Computed values

[r2SCAN+rVV10] regular aluminum–oxygen bond near the interface of SiO2 on the polar faces of Al0.25Ga0.75N, 0.1 Å into the amorphous SiO2 from interface 1, the metal face, (0001), of Al0.25Ga0.75N against SiO2, total charge 0, reaction: Al-O + H2O → Al-OH + H-O (remark: one path at one site in one model; may include a change elsewhere in the stack; not checked against measurements): IS energy referenced to the separated reactants, neutral site and gas-phase H2O = -2.50 eV, transition-state energy, E_TS, with the bare neutral site and H2O in the gas phase as the energy zero = -0.11 eV, final-state energy, E_FS, with the bare neutral site and H2O in the gas phase as the energy zero = -0.26 eV
[r2SCAN+rVV10] near-interface V_O, amorphous SiO2 on 1L MoS2, 4.5 Å into the amorphous SiO2 from interface 1, total charge 0, reaction: Si-Si + H2O → Si-OH + H-Si (remark: one path at one site in one model; may include a change elsewhere in the stack; the reactants have a lower arrangement; not checked against measurements): IS energy referenced to the separated reactants, neutral site and gas-phase H2O = -0.63 eV